Simulation summary

HSE06@PBE gives tetragonal Mg<sub>2</sub>GeSiN<sub>4</sub> in I-4 (2.5 GPa) a calculated lowest direct bandgap of 4.882 eV.
PBE+U predicts that rhombohedral Ni<sub>2</sub>FeTeO<sub>6</sub> in R3 has a V/N of 11.1 A^3/atom.
DFT-PBE predicts that hexagonal tungsten monophosphide (WP) in P-6m2 (uniaxially strained by -1% along [11-20]) has a ⟨ε<sub>⊥</sub>⟩ of 0.261 %.
PBE+D3(BJ) predicts that monoclinic Sn<sub>3</sub>Ti<sub>2</sub>S<sub>10</sub> in C2/m has a lattice constant a of 21.56 Å, a b of 3.558 Å, a lattice parameter c of 8.541 Å, a crystal density of 4.074 g/cc, a mean nearest-neighbour distance of 2.470 Å and a cell angle beta (conventional cell) of 106.0 degrees.
DFT-PBEsol predicts that trigonal Cu<sub>2</sub>GeSTe<sub>2</sub> in P3m1 (lattice parameters set to Sn<sub>2</sub>GeSTe<sub>2</sub> values) has a mean nearest-neighbour distance of 2.517 Å and a d<sub>avg</sub> (Cu site to first-shell neighbours) of 2.764 Å.
GLLB-SC gives lithium fluoride (LiF) (5 GPa) an electron effective mass m* of 0.94 m_e.
SevenNet-0 (machine-learned potential) gives Sn3STe2 in P-3m1 a softest optical mode frequency at q = 0 (negative if unstable) of -55.14 1/cm.
DFT (LDA) gives orthorhombic SnCuInAg in Pmn2<sub>1</sub> a calculated energy band gap of 0.00 eV.